1. Mo₂Se₆Ti (space group P3m1), Te on the Se site (Te_Se) (site 6 of 6), 1 out of 24: optB88-vdW (remark: doubtful: it includes the strain energy of another functional's geometry) energy of substitution 0.76 eV
2. Ir₂Se₆V (space group C2/m): PBEsol atomic volume 19.1 Å³/atom